- gas-phase dissociative electron attachment e⁻ + Si(NHSiMe3) → Si⁻ + NHSiMe3: PBE0-D3(BJ)//ωB97X-D3(BJ) (remark: not checked against measurements) thermodynamic threshold (T = 0 K) 3.11 eV
- electron-impact dissociative attachment of PH2Cl gas forming PH2 and Cl⁻: PBE0-D3(BJ)//ωB97X-D3(BJ) (remark: not checked against measurements) thermodynamic threshold (T = 0 K) -0.21 eV
- the gas-phase dissociative electron attachment e⁻ + dmamp → (CH3)2NCH2C(O)CH3 + CH3⁻, parent molecule: 1-dimethylamino-2-methyl-2-propoxyl radical: B2GP-PLYP-D3(BJ)//ωB97X-D3(BJ) (remark: not checked against measurements) thermodynamic threshold (T = 0 K) 0.04 eV
- the gas-phase ion-pair formation e⁻ + SiMe3(NEtMe) → SiMe2(NEtMe)⁺ + CH3⁻ + e⁻: ωB97M-V//ωB97X-D3(BJ) (remark: not checked against measurements) thermodynamic threshold (T = 0 K) 9.14 eV
- gas-phase electron-impact dissociative ionization NbS2 + e⁻ → S⁺ + NbS + 2e⁻: ωB97M-V//ωB97X-D3(BJ) (remark: not checked against measurements) thermodynamic threshold (T = 0 K) 15.26 eV
- the gas-phase dissociative electron attachment e⁻ + WOF4 → WF4 + O⁻: PBE0-D3(BJ)//ωB97X-D3(BJ) (remark: not checked against measurements) thermodynamic threshold (T = 0 K) 5.74 eV
- gas-phase dissociative ionization e⁻ + MgHEt → MgH + C2H5⁺ + 2 e⁻: ωB97M-V//ωB97X-D3(BJ) (remark: not checked against measurements) thermodynamic threshold (T = 0 K) 10.47 eV
- the gas-phase dissociative ionization e⁻ + AlCl2 → AlCl⁺ + Cl + 2 e⁻: CCSD(T)//ωB97X-D3(BJ) (remark: not checked against measurements) thermodynamic threshold (T = 0 K) 12.20 eV
- the gas-phase ion-pair formation e⁻ + CuHCl → CuH⁺ + Cl⁻ + e⁻: CCSD(T)//ωB97X-D3(BJ) (remark: not checked against measurements) thermodynamic threshold (T = 0 K) 8.34 eV
- the gas-phase ion-pair formation e⁻ + Ru(CO)2(NH3) → Ru(CO)2⁻ + NH3⁺ + e⁻: PBE0-D3(BJ)//ωB97X-D3(BJ) (remark: not checked against measurements) thermodynamic threshold (T = 0 K) 10.07 eV
- gas-phase dissociative electron attachment e⁻ + WOCl4(NHMe2) → WOCl3(NHMe2) + Cl⁻: B2GP-PLYP-D3(BJ)//ωB97X-D3(BJ) (remark: not checked against measurements) thermodynamic threshold (T = 0 K) -1.04 eV
- the gas-phase ion-pair formation e⁻ + GeClI3 → GeI3⁺ + Cl⁻ + e⁻: ωB97M-V//ωB97X-D3(BJ) (remark: not checked against measurements) thermodynamic threshold (T = 0 K) 7.57 eV